Crystal, Case, Theory, Remark, Result
amorphous SiO2 with 4.1 OH per nm², "ZrCl4 adsorbed, 1.45 nm² cell", r2SCAN+rVV10, one patch of a glass that a learned potential made; the slab has a lower form, closest approach of the molecule's Zr to any surface O atom 2.36 Å; closest approach of the molecule's Cl to any surface H atom 2.35 Å; maximum adsorption-induced Zr–Cl bond stretching in the molecule 6 %; Bader charge of the adsorbate -0.04 e
Cu2O(100) with 5.6×10¹⁴ cm⁻² bridging OH (copper native oxide model), "tetrakis(dimethylamido)zirconium adsorbed, 1.43 nm² cell", r2SCAN+rVV10, includes a rearrangement of the surface, closest approach of the molecule's Zr to any surface O atom 2.20 Å; closest approach of the molecule's N to any surface Cu atom 1.89 Å; closest approach of the molecule's N to any surface H atom 2.36 Å; maximum adsorption-induced Zr–N bond stretching in the molecule 17 %; Bader charge of the adsorbate 0.26 e